Calculated properties

Formula, Case, Theory, Remark, IP [eV]
In3Ga5Se8, "sheet, -1% biaxial strain in its plane", HSE06@PBE, doubtful, 6.22
BP, ultrathin sheet, HSE06, -, 5.40
HfSSe, sheet, HSE06, -, 6.42
WSSe, "ultrathin sheet, biaxial strain ε∥ = +1%", PBE, -, 5.41
PbO (lead oxide), ultrathin sheet, LDA, doubtful: the cell isn't fully relaxed, 5.04
Ge₂NCl, "ultrathin sheet, biaxial strain ε∥ = +2%", PBE, -, 4.72
SnCdS₂ (tin cadmium sulfide), ultrathin sheet, vdW-DF-cx, doubtful, 5.90
GeBi₂Te₄, ultrathin sheet, PW91, -, 5.18
BN, sheet, PBE, -, 5.91
ordered Cd₀.₅Hg₀.₅Br₂, ultrathin sheet, PBEsol, -, 6.94
GeBi2Se2Te2, sheet, r²SCAN, doubtful, 4.82
ordered In₀.₅Ga₀.₅Se, "ultrathin sheet, biaxial strain ε∥ = +1.5%", PBEsol, doubtful, 5.96
ordered W₀.₅Mo₀.₅Se₂, ultrathin sheet, LDA, -, 5.47
SnCdSSe, ultrathin sheet, AM05, doubtful, 3.96
HfS₂ (hafnium sulfide), ultrathin sheet, MS2, -, 6.67
GaTe, sheet, HSE06, -, 5.74
HfZrO₃Te, "ultrathin sheet, uniaxially strained by -1% along a shortest lattice vector", HSE06@PBE, doubtful, 5.13
GeMoTe₃, ultrathin sheet, r²SCAN, doubtful, 5.17
Bi4SSe2Te3, sheet, PBE, doubtful, 5.67
ScSbSe₂Te, ultrathin sheet, HSE06+D3(BJ), doubtful, 4.92
Ga₃TeS₂, "ultrathin sheet, +3% in-plane uniaxial strain perpendicular to the shortest lattice vector", PBE, -, 5.60
MoSSe, "ultrathin sheet, biaxial strain ε∥ = +2%", HSE06@PBE, doubtful, 6.08
BiGe₂SbS₅, ultrathin sheet, PW91, doubtful, 5.50
BiNbS₂Se₂, ultrathin sheet, PBE, -, 5.70
SnMgO2, "sheet, on the lattice of SnCdO2", HSE06@PBE, doubtful, 4.93
PbTiO₃ (lead titanium oxide), ultrathin sheet, PBEsol+U, doubtful, 4.84
PbZrBr₆ (lead zirconium bromide), "ultrathin sheet, biaxial strain ε∥ = +1.5%", rSCAN, -, 7.41
WSeTe, "ultrathin sheet, biaxial strain ε∥ = +1.5%", PBE, doubtful, 4.65
GeSb₂SeTe₃, "ultrathin sheet, uniaxially strained by +1% along a shortest lattice vector", HSE06, "doubtful: the step to a band edge, which was taken from another method's bands, may not hold here", 5.27
ZrSn₂SSe₅, ultrathin sheet, rev-vdW-DF2, doubtful, 6.08
ordered InTe₀.₅Se₀.₅, "ultrathin sheet, +2% in-plane uniaxial strain perpendicular to the shortest lattice vector", PW91, doubtful, 5.40
GeSb₂S₄, "ultrathin sheet, biaxial strain ε∥ = +0.5%", vdW-DF-cx, doubtful, 6.01